Compound; Space group; Functional; Result
YAuZn; P-62m; r2SCAN; "absorption cross section per particle volume (C_abs/V) for a small sphere immersed in water, 400 to 700 nm 20 μm²/μm³; absorption cross section per particle volume (C_abs/V) for a small sphere immersed in water, 700 to 1350 nm 6.5 μm²/μm³"
Cs3Nd2TbTe6; C2/m; r2SCAN+rVV10; "average Bader volume per Cs atom 40.3 Å^3; average Bader volume per Nd atom 21.7 Å^3; average Bader volume per Tb atom 18.8 Å^3; average Bader volume per Te atom 50.2 Å^3"
KSbSeS; P-1; r2SCAN+rVV10; ΔEf -0.84 eV atom⁻¹
La4TiO4Se4; C2/m; r2SCAN + spin-orbit coupling; "valence-band spin splitting 0.00 meV; linear spin-splitting coefficient for holes 0.00 eV Å; spin splitting ΔCB 0.00 meV; spin-splitting coefficient αCB 0.00 eV Å"
Bi3NiMn2O9; C2/c; r2SCAN+U; "unsigned quadrupole coupling constant (QCC) of Mn 14.1 MHz; highest-frequency Mn NQR line 4.13 MHz"
Li6FeV3(PO4)6; P1; r2SCAN+U; "opposite-spin valence band edge below the VBM 1.81 eV; energy separation between the spin-up and spin-down conduction band minima 1.55 eV"
C14 Laves phase ScTc2; P63/mmc; r2SCAN; "absorption cross section per particle volume (C_abs/V) for a small sphere immersed in water, 400 to 700 nm 11 μm²/μm³; absorption cross section per particle volume (C_abs/V) for a small sphere immersed in water, 700 to 1350 nm 3.0 μm²/μm³"
Fr3PaTe8; I-42m; r2SCAN+rVV10; "electric field gradient Vzz at Pa -14.7 ×10²¹ V/m²; (Vxx − Vyy)/Vzz at the Pa site 0.00"